First-principles data

ordered InP0.25As0.75 (R3m, #160)
functional: PET-OMAD-S (machine-learned potential)
energy of formation: -0.19 eV/atom